{"formula": "Rb3PdH5", "sg": "P4/mbm", "xc": "r²SCAN", "modulus of rigidity [GPa]": 8.2, "modulus of elasticity [GPa]": 21.0, "Poisson's ratio ν": 0.28, "volumetric mass density [g cm⁻³]": 3.40, "bulk modulus under hydrostatic loading [GPa]": 16.0, "Ranganathan–Ostoja-Starzewski anisotropy index": 0.44}
{"formula": "CaPdPt2", "sg": "R-3m, #166", "xc": "r²SCAN", "modulus of rigidity [GPa]": 60.8, "modulus of elasticity [GPa]": 161, "Poisson's ratio ν": 0.32, "volumetric mass density [g cm⁻³]": 12.2, "bulk modulus under hydrostatic loading [GPa]": 150, "Ranganathan–Ostoja-Starzewski anisotropy index": 0.35}
{"formula": "ordered Ti2Te2.5S0.5", "sg": "C2/m, #12", "xc": "r²SCAN", "modulus of rigidity [GPa]": 36.9, "modulus of elasticity [GPa]": 89.8, "Poisson's ratio ν": 0.22, "volumetric mass density [g cm⁻³]": 6.07, "bulk modulus under hydrostatic loading [GPa]": 51.8, "Ranganathan–Ostoja-Starzewski anisotropy index": 0.19}
{"formula": "K2MoOCl5", "sg": "Pnma, #62", "xc": "r2SCAN+U+rVV10", "modulus of rigidity [GPa]": 10.0, "modulus of elasticity [GPa]": 25.5, "Poisson's ratio ν": 0.27, "volumetric mass density [g cm⁻³]": 2.79, "bulk modulus under hydrostatic loading [GPa]": 18.4, "Ranganathan–Ostoja-Starzewski anisotropy index": 0.39}
{"formula": "A-site-ordered perovskite YMn3Al4O12", "xc": "r2SCAN+U", "modulus of rigidity [GPa]": 149, "modulus of elasticity [GPa]": 368, "Poisson's ratio ν": 0.23, "volumetric mass density [g cm⁻³]": 4.98, "bulk modulus under hydrostatic loading [GPa]": 229, "Ranganathan–Ostoja-Starzewski anisotropy index": 0.01}
{"formula": "HfAuGa", "sg": "F-43m, #216", "xc": "r²SCAN", "modulus of rigidity [GPa]": 57.8, "modulus of elasticity [GPa]": 152, "Poisson's ratio ν": 0.31, "volumetric mass density [g cm⁻³]": 12.3, "bulk modulus under hydrostatic loading [GPa]": 137, "Ranganathan–Ostoja-Starzewski anisotropy index": 0.62}
{"formula": "SrCuAuSi2", "sg": "I-4m2", "xc": "r²SCAN", "modulus of rigidity [GPa]": 53.6, "modulus of elasticity [GPa]": 135, "Poisson's ratio ν": 0.26, "volumetric mass density [g cm⁻³]": 7.23, "bulk modulus under hydrostatic loading [GPa]": 94.3, "Ranganathan–Ostoja-Starzewski anisotropy index": 0.24}
{"formula": "Pt5Zn3", "sg": "Cmmm, #65", "xc": "r²SCAN", "modulus of rigidity [GPa]": 71.2, "modulus of elasticity [GPa]": 192, "Poisson's ratio ν": 0.35, "volumetric mass density [g cm⁻³]": 16.8, "bulk modulus under hydrostatic loading [GPa]": 214, "Ranganathan–Ostoja-Starzewski anisotropy index": 0.70}